Simulation summary

HSE06 predicts that Ca$_3$Bi$_6$Te$_2$Cl$_8$ (#166) has a calculated band gap of 1.81 eV. HSE06 predicts that TaTe$_2$Br$_6$ (#2) has a calculated band gap of 1.21 eV. DD-RSH-CAM with spin-orbit coupling predicts that alpha-silver antimony sulfide (#15) has a calculated band gap of 2.08 eV. When it is measured, the band gap is 1.7 eV (miargyrite). HSE06 predicts that RbBeP (#62) has a calculated band gap of 2.78 eV.